[HSE] interstitial H atom close to the interface of a-Al₂O₃ with bixbyite-type In₂O₃(001), depth 2.1 Å in bixbyite In₂O₃ (from interface 1), 1 O neighbours at q = +1, 1 In neighbours at q = -1 (remark: one site in one model; a metastable level; not converged with the cell's size; this method missed its lab check; includes rebonding): vertical level above valence band of bixbyite In2O3 (charge 0 to -1) = 3.32 eV, relaxation energy after the vertical transition (charge 0 to -1) = 1.13 eV, vertical level above valence band of bixbyite In2O3 (charge -1 to 0) = 0.94 eV, relaxation energy after the vertical transition (charge -1 to 0) = 1.25 eV, mass-weighted displacement ΔQ between the charge states (0/-1) = 7.5 amu^½ Å